Simulation summary

| formula | system | method | remark | thermodynamic threshold (T = 0 K) [eV] |
|---|---|---|---|---|
| gas-phase dissociative ionization e⁻ + CdMe2 → CdMe⁺ + CH3 + 2 e⁻ | - | B2GP-PLYP-D3(BJ)//ωB97X-D3(BJ) | not checked against measurements | 9.61 |
| the gas-phase ion-pair formation e⁻ + SiCl(NMe2)2 → SiCl(NMe2)⁺ + NMe2⁻ + e⁻ | - | r2SCAN-D4//ωB97X-D3(BJ) | not checked against measurements | 9.88 |
| gas-phase ion-pair formation e⁻ + MeCHO → CH2CHO⁺ (rearranged) + H⁻ + e⁻ | parent molecule: acetaldehyde | PBE0-D3(BJ)//ωB97X-D3(BJ) | not checked against measurements | 12.49 |
| gas-phase dissociative ionization e⁻ + CF2=CFCH=CH2 → CH2CHCCF2 + F⁺ + 2 e⁻ | parent molecule: 1,1,2-trifluoro-1,3-butadiene | PBE0-D3(BJ)//ωB97X-D3(BJ) | - | 22.14 |